DFT results

Crystal  Space group  Case  Method  Remark  Surface energy σ [J m⁻²]
Ga$_{6}$LaCa$_{2}$(10$\bar{1}$0) slab  P6/mmm  film 12.7 angstroms in thickness  PBEsol  -  1.2
Ba4IrCuZn2  P-6m2  (11-20) surface, 8.9 Å film  PET-OMat-S (machine-learned potential)  -  0.4
CuAu(110) slab  Pm$\bar{3}$m  film 10.8 angstroms in thickness  WC  doubtful: it includes the strain energy of another functional's geometry  1.3
TaNbIn  I4mm  (100) surface, 8.7 Å film  PET-OMAD-S (machine-learned potential)  -  2.2
Hf2Ti2BiSb  I4mm  (100) surface, 4.0 Å film  r²SCAN  -  1.5
scheelite-type BiLiF$_{4}$(101) slab  -  film 14.3 angstroms in thickness  LDA  doubtful: it includes the strain energy of another functional's geometry  1.0
LaPdZnGa2  I-4m2  (100) surface, 4.3 Å film  HSE12s  doubtful: it includes the strain energy of another functional's geometry  1.2
cupric molybdate-III(100) slab  -  film 13.9 angstroms in thickness  PBEsol  not the ground state; doubtful  2.3
Zr$_{2}$La$_{2}$O$_{5}$Te$_{2}$(101) slab  I4/mmm  film 8.1 angstroms in thickness  HSE06  -  0.7
ZnAuZr$_{2}$(110) slab  P4/mmm  film 8.7 angstroms in thickness  r2SCAN+SOC  -  1.6
NiO2F  C2221  (110) surface, 4.0 Å film  HSE06  doubtful: it includes the strain energy of another functional's geometry  -0.6
neodymium ruthenium germanide (NdRu2Ge2)  I4/mmm  (100)-oriented surface, d_slab = 4.2 Å  PBEsol  -  1.9